Ge<sub>2</sub>TeSe (space group R3m, no. 160), H<sub>i</sub>; DD-RSH-CAM; transition level above valence band (0/-1) 0.01 eV; transition level below conduction band (0/-1) 0.35 eV